Computed values

Crystal, Space group, Case, Functional, Remark, Result
AlMe2Cl adsorbed on bare TiC(100), -, "coverage 0.82 per nm², intact", r2SCAN+rVV10 in VASP, this method missed its lab check, adsorption energy referenced to half a gas-phase [AlMe2Cl]2 molecule -1.39 eV
"Pca2_1 ZrO2:(La,Gd) with 3.12% La and 3.12% Gd on the cation sublattice and 1.56% charge-compensating V_O on the O sublattice", -, "fully relaxed (zero stress), one Zr30LaGdO63 SQS realization, single ferroelectric domain, Voigt axes 1 ∥ long lattice vector and 3 ∥ P counted from fluorite", r2SCAN+rVV10, not checked against measurements, elastic stiffness coefficient c11 (Voigt notation) 355 GPa; elastic stiffness coefficient c22 (Voigt notation) 354 GPa; elastic stiffness coefficient c33 (Voigt notation) 351 GPa; elastic stiffness coefficient c23 (Voigt notation) 115 GPa; elastic stiffness coefficient c13 (Voigt notation) 107 GPa; elastic stiffness coefficient c12 (Voigt notation) 138 GPa
Ta(CH2)* → Ta* + CH2* step on silicon-terminated TaSi2(10-12), -, -, harmonic transition-state theory on optB88-vdW//rev-vdW-DF2, "the same calculation in rev-vdW-DF2 missed its lab check on barriers; the surface itself rearranges; the barrier may be too low, as DFT didn't follow the whole path", "log10 of the reverse rate coefficient in s⁻¹ per surface site at 300 °C, for unit coverages of the reacting species 6.9"
gaseous SeH, -, name: selenium monohydride, ωB97M-V//ωB97X-D3(BJ), -, Se 4p character of the added electron's orbital in the geometry-optimised anion 99 %; r.m.s. radius of the attached electron's orbital in the geometry-optimised anion 1.5 Å
"tetragonal (P42/nmc) ZrO2 co-doped with Al on 6.25% and Ce on 3.12% of the cation sites, with compensating vacancies on 1.56% of the O sites", -, "fully relaxed, single Zr29Al2CeO63 SQS", HSE06 on r2SCAN+rVV10 geometries, the same calculation in r2SCAN+rVV10 missed its lab check, relative energy with respect to the ferroelectric Pca2_1 phase -32.4 meV per formula unit
β-Si3N4(0001) slab carrying 6.0 OH and 6.0 NH surface groups per nm², -, "reaction O-H* + Ru(cymene)(chd) → O-Ru(chd)(cymene·H)* (Ru(cymene)(chd) = (1,3-cyclohexadiene)(p-cymene)ruthenium), simulation cell cross-section 1.50 nm²", HSE06-D3(BJ)//r2SCAN+rVV10, not checked against measurements; the slab has a lower form, "annealed-surface reaction energy, separated reactants to adsorbed products -0.01 eV"
short-circuited Mo(110)/Pca2_1-Hf0.5Zr0.5O2(001)/Mo(110) heterostructure, -, "8 cation planes thick, ordered alloy, bcc Mo strained to fit the film, abrupt single-domain model, polarization counted from cubic fluorite, polarized from bottom to top, with one O vacancy between cation planes 3 and 4 from the bottom, on a site that is fourfold in the bulk, one per 79 Å², neutral cell", r2SCAN+rVV10, not checked against measurements, uncorrected vacancy formation energy referenced to O2 at 0 K 6.57 eV; Bader electron transfer ΔN (defect → bottom-electrode atoms) -0.01; Bader electron transfer from the defect to the top electrode atoms 0.01
MgF2 (110), -, "ligand transfer F* + HCl → Cl* + HF, which hands Cl to a top Mg atom (originally bonded to 5 F), 1.58 nm^2 surface supercell", r2SCAN+rVV10, not checked against measurements, E_ads of the reactant prior to reaction (more negative = stronger binding) -0.90 eV
non-crystalline InGaZnO4 formed by cooling at 3 kelvin per picosecond, -, "Ga atom (with a share of the trapped electrons; neighbours O at 1.88, 1.90, 1.98 and 2.01 Å; nearest metal In at 2.62 Å; 4.37 Å from the defect) at interstitial H (charge -1; as a hydroxyl; nearest metals Ga at 2.2 Å, In at 2.5 Å, Zn at 2.6 Å, Ga at 2.7 Å and Ga at 2.8 Å)", r2SCAN, "a learned potential made the glass; it may ionize in a larger cell; metals trap two of the electrons, and in HSE06 such forms are almost never as stable as charge +1; includes a lasting rearrangement of the glass", increase in s-electron count within the atomic sphere relative to the same atom without the defect 0.06
the aqueous cleavage of the Ga-Sb bond of GaCl2(H2O)-SbH2 (a cluster model of GaSb) by H3PO4, -, "3 further explicit waters, etchant at 1 mol/L, direct path with no adduct", ωB97M-V/SMD//B3LYP-D4, "this method missed its lab check; a lower path may exist; the metal has fewer neighbors than in many solids, so may react far more easily than its film; the metal may hold too few waters; ωB97M-V's barriers on metals are below measured ones", gas-phase electronic contribution to the activation free energy at 25 °C 173.5 kJ mol⁻¹; continuum solvation contribution to the Gibbs energy of activation at 25 °C -45.4 kJ mol⁻¹; vibrational zero-point term in the activation Gibbs energy at T = 25 °C -9.5 kJ mol⁻¹; thermal enthalpy contribution to the Gibbs free energy of activation at 25 °C -1.3 kJ mol⁻¹; −TΔ‡S (25 °C) 3.4 kJ mol⁻¹
C16 copper dialuminide, -, "(101) single crystal, in-plane transport perpendicular to [11-1], fully diffuse surface scattering (p = 0)", r2SCAN + a Boltzmann size-effect model, not checked against measurements; its bulk resistivity comes from a calculation that missed its lab check, electrical resistivity at T = 295 K for a square cross-section interconnect line with 5 nm width 20.2 μΩ·cm; electrical resistivity at T = 295 K for a square cross-section interconnect line with 10 nm width 13.0 μΩ·cm; electrical resistivity at T = 295 K for a square cross-section interconnect line with 20 nm width 9.26 μΩ·cm
Cu(111) with subsurface interstitial H, -, "least strongly bound atom of the H adlayer (9.9 nm⁻², 5 per cell), lowest-energy site at a depth of up to 2.15 Å, other adatoms remaining on the surface", RPBE on rescaled rev-vdW-DF2 geometries, the same calculation in rev-vdW-DF2 missed its lab check on pure metals, energy with respect to surface-adsorbed H 0.54 eV
gas-phase reaction SiH3(OH) → SiH2 + H2O, -, -, ωB97M-V//PBE0-D3(BJ), not checked against measurements, "ΔH‡ (298 K), one step 327.6 kJ mol⁻¹; single-step barrier height in Gibbs free energy at 298 K and 1 bar 326 kJ mol⁻¹; single-step barrier height in Gibbs free energy at 500 K and 1 bar 325 kJ mol⁻¹; single-step barrier height in Gibbs free energy at 700 K and 1 bar 325 kJ mol⁻¹"
amorphous Al2O3 with 7.2 OH per nm², -, "surface O atom (bonded to H and 2 Al; donating an H bond to O; 2.5 Å below the adsorbate-free surface's top heavy atom) beside intact adsorbed Al(NMe2)3, coverage 0.90 per nm²", r2SCAN on r2SCAN+rVV10 geometries, "one small patch, and a learned potential made the glass; the surface is metastable, as it has a lower form; at best metastable, as a reacted form is lower; a bond of the surface opens", ground-state QTAIM charge of O -1.57 e; Bader charge of O with the core hole (hole charge included) -0.91 e
beta-Ga2O3, C2/m, "N on O's site, on the O site with 3 Ga neighbours at a mean 1.91 Å, net spin 1 μB at charge +2 and 0 μB at charge +1, in a metastable form at charge +1", r2SCAN, the host also self-traps holes; such energies were too low in their lab check, "vertical optical ionization energy, hole to the valence band, initial charge state +2 2.74 eV"
a-SiO2 terminated by OH at an areal density of 4.1 nm⁻², -, "band of the symmetric N-C stretch of CH3 bonded to N (mixed with the rock of CH3 bonded to N; one mode per cell) at the reacting site before the step O-H* + O-SiMe2(NMe2)* → (O)2SiMe2* + HNMe2 (earlier: SiMe2(NMe2)2 binds at O-H and loses NMe2 as HNMe2), supercell cross-section 1.5 nm²", r2SCAN+rVV10, "not checked against measurements; one small patch, and a learned potential made the glass", per-cell infrared absorption intensity for light polarized normal to the surface 0.0 km/mol
gas-phase dissociation Mn(O2CH)⁺ → Mn + O2CH⁺ (rearranged), -, -, ωB97M-V//ωB97X-D3(BJ), not checked against measurements, D(0 K) 3.86 eV
"BuNH2 adsorbed on hydroxylated anatase TiO2(001), with 4.7 terminal OH per nm²", -, "adsorbed without dissociation, 0.78/nm²", r2SCAN+rVV10, "the real surface's reconstruction is left out; at best metastable, as a reacted form is lower in r2SCAN+rVV10", sum of the net atomic Bader charges over the adsorbate 0.15 e; adsorption-induced vacuum level shift -0.63 eV
gas-phase dissociation SiCl3(NMe2) → SiCl3 + NMe2, -, -, B2GP-PLYP-D3(BJ)//ωB97X-D3(BJ), not checked against measurements, BDE at 0 K 4.16 eV
gas-phase dissociative ionization e⁻ + PhEt → C8H9 (SMILES C[CH]c1ccccc1) + H⁺ + 2 e⁻, -, parent molecule: ethylbenzene, CCSD(T)//ωB97X-D3(BJ), -, 0 K thermochemical threshold energy 17.34 eV
TiN(111) + 1 ML O (next-layer N sites) + 1/3 ML H (on O), -, "dichlorobis(cyclopentadienyl)hafnium adsorbed, cell footprint 0.93 nm², gas pressure set to 10 Pa", transition-state theory on r2SCAN+rVV10, not checked against measurements, "log10 θ_eq of the intact molecule at 250 °C, neglecting reactions -4.6"
"titanium-doped tetragonal-phase Hf0.5Zr0.5O2 (P42/nmc), doping level 18.8% of cation sites", -, "fully relaxed, single Hf13Zr13Ti6O64 SQS", r2SCAN+rVV10, "this method missed its lab check; the tetragonal cell is distorted, and is tetragonal only on average; the cell is held, and may deform if free", "⟨ε^S⟩, static relative permittivity 47.2; smallest principal static relative permittivity, strain-clamped 20.3; intermediate principal clamped static permittivity ε^S 37.1; largest eigenvalue of the static dielectric tensor at fixed strain 84.3"
(001)-oriented SrRuO3/P4mm-PbTiO3/SrRuO3 heterostructure with SrO-terminated electrodes under short-circuit boundary conditions, -, "17 cation planes thick, ending in TiO2, cubic perovskite SrRuO3 strained to fit the film, abrupt single-domain model, with Hf in place of all the outermost cations at its top interface, polarized toward the top interface", spin-polarized r2SCAN+rVV10 on geometries relaxed without spin, "the same calculation in HSE06 missed its lab check; sensitive to spin; a band edge is near the Fermi level in r2SCAN+rVV10, so carriers may spill into the film", electron barrier Φ_e at the interface with negative bound polarization charge 1.45 eV; electron Schottky barrier height with polarization pointing toward the interface 0.12 eV; p-type Schottky barrier with polarisation pointing away from the interface 0.51 eV; p-type Schottky barrier with polarisation pointing towards the interface 1.84 eV
ZnO, P63mc, I3 (T2) stacking fault on (0001), HSE06 on r2SCAN geometries, -, change in electron potential energy across the fault in the direction of the cation face -0.186 eV
the gas-phase dissociative ionization e⁻ + WF2Cl3 → WFCl3⁺ + F + 2 e⁻, -, -, B2GP-PLYP-D3(BJ)//ωB97X-D3(BJ), not checked against measurements, 0 K thermochemical threshold energy 12.69 eV
bixbyite yttrium sesquioxide, -, "nearest-neighbor V_O–V_O pair, charge +1, spin 1/2, about C2 symmetry, nucleus: Y with 4 O at 2.23 to 2.24 Å, with the most spin", DD-PBE0 on HSE06 geometries, "hardly checked against measurements for such a metal; the orbital term is left out, and may be large; the isotropic part lacks core polarization", isotropic part of the ⁸⁹Y hyperfine tensor 17.4 MHz; ⁸⁹Y uniaxial hyperfine constant (A∥ − a_iso)/2 -6.34 MHz
Pd3Ti2, "Cmcm, No. 63", "r2SCAN-relaxed structure, c < b < a", r2SCAN, -, mean Fermi velocity v_F 3.16 ×10⁵ m/s
reaction AlOF(g) + e⁻ → AlF(g) + O⁻(g), -, -, B2GP-PLYP-D3(BJ)//ωB97X-D3(BJ), not checked against measurements, 0 K thermochemical threshold energy 2.82 eV
Sn3Sc5, "P6_3/mcm, No. 193", at the r2SCAN equilibrium geometry, r2SCAN, -, mean Fermi velocity v_F 2.07 ×10⁵ m/s
gas-phase reaction SnH3(OMe) → SnH2 + MeOH, -, -, ωB97M-V//PBE0-D3(BJ), not checked against measurements, reaction enthalpy at 298 K 91.1 kJ mol⁻¹; Gibbs free energy of reaction at 298 K and 1 bar 48 kJ mol⁻¹; Gibbs free energy of reaction at 500 K and 1 bar 18 kJ mol⁻¹; Gibbs free energy of reaction at 700 K and 1 bar -11 kJ mol⁻¹
loss of the CH3CH(CH3)O ligand from Al(CH3CH(CH3)O)Cl2* to form AlCl2* and CH3CH(CH3)O* on the Al-terminated (110) surface of Al3Ti, -, -, harmonic transition-state theory on r2SCAN+rVV10//rev-vdW-DF2, the same calculation in rev-vdW-DF2 missed its lab check on barriers, "200 °C forward rate constant, log10(k/s⁻¹) 2.8; 300 °C forward rate constant, log10(k/s⁻¹) 4.5; 400 °C forward rate constant, log10(k/s⁻¹) 5.8; log10 of the reverse rate coefficient in s⁻¹ per surface site at 300 °C, for unit coverages of the reacting species 8.7; log10 of the reaction probability per incident gas molecule at 300 °C 0.0"
"aluminum and silicon co-doped monoclinic HfO2 (P21/c) on 6.25% and 3.12% of cation sites respectively, with 1.56% of O sites vacant for charge compensation", -, "fully relaxed, single Hf29Al2SiO63 SQS", r2SCAN+rVV10, not checked against measurements, calculated E_g (counting any defect levels) 4.5 eV